- HfTiO4 (hafnium titanate) in I4_1/amd, (110) facet, 9.5 Å thin film: PET-OMAD-S (machine-learned potential) surface energy 0.98 J m⁻²
- Si3Ge2C3 in Fmm2: GFN1-xTB (tight binding) polycrystalline shear modulus in the Voigt-Reuss-Hill approximation 80.70 GPa, Young's modulus (Voigt–Reuss–Hill average) 203.8 GPa, formation energy referenced to the P-4m2 phases of Si3Ge and GeC3 -47.68 meV per atom
- Ba2ZrTiO6 in Fm-3m, neutral Ba monovacancy (V_Ba), 40-atom supercell, elemental reference states: r2SCAN formation energy E_f 9.69 eV
- fcc nickel(111) surface, 16.2 Å thin film: PBEsol net magnetization 0.65 μ_B/atom
- GaAlN2 in P3m1, neutral H interstitial (H_i), 36-atom supercell, elemental reference states: PBEsol formation energy E_f 3.00 eV
- Nb2V2CN3(010) surface in Cm, 4.6 Å thin film: r2SCAN (remark: doubtful: it includes the strain energy of another functional's geometry) surface energy 2.66 J m⁻²
- HfTa2C3 in C2/m, P replacing C (P_C) (site 1 of 2), 1 out of 15: PBE energy of substitution 1.70 eV
- K2PtCl6-type Rb2WCl6, neutral W monovacancy (V_W), 36 atoms/cell: rSCAN (remark: doubtful) mean density of states in a window of roughly ±0.4 eV centred on EF 0.484 states/eV per atom
- ZrNbN2 in P-3m1, neutral Zr vacancy, 32-atom cell: PBE average nearest-neighbor outward relaxation at the defect site 0.062 Å, largest atomic shift in the host crystal 0.071 Å
- zinc-blende indium monophosphide(110) surface in F-43m, 10.4 Å thin film: revPBE (remark: doubtful: it includes the strain energy of another functional's geometry) surface energy 0.50 J m⁻²; vs experiment: surface energy = 0.86 J/m² ((110) face, fracture surface energy)
- C40 NbSi2 in P6422, (0001) surface, 8.8 Å film: PBEsol calculated electronic band gap 0.00 eV; vs experiment: bulk NbSi2 (P6222): band gap = 0 eV (a metal, no gap)
- Mg3ZnSe3S in P4/mmm: PW91 (remark: doubtful: it includes the strain energy of another functional's geometry) formation energy referenced to the Pm-3m phases of Mg3ZnS4 and Mg3ZnSe4 18.36 meV per atom